Calculated properties

HoErO2S (P3m1)
functional: r²SCAN
volume per atom: 16 Å^3/atom

NbIr7 (No. 225)
functional: r²SCAN
imaginary part of the interband dielectric function at 0.5 eV: 78
imaginary part of the interband dielectric function at 0.75 eV: 72
imaginary part of the interband dielectric function at 1 eV: 51
imaginary part of the interband dielectric function at 1.25 eV: 46
imaginary part of the interband dielectric function at 1.5 eV: 48
imaginary part of the interband dielectric function at 2 eV: 42

Sr2Y2Si2O (I4/mmm)
functional: r²SCAN
modulus of rigidity: 44.3 GPa
Young's modulus: 107 GPa
Poisson ratio (ν): 0.21
mass per unit volume: 3.98 g/cm^3
incompressibility K: 59.2 GPa
A^U: 0.33

Y2RuRh (No. 123)
functional: r²SCAN
average Bader charge of Y: 1.56 e
average Bader charge of Ru: -1.54 e
average Bader charge of Rh: -1.57 e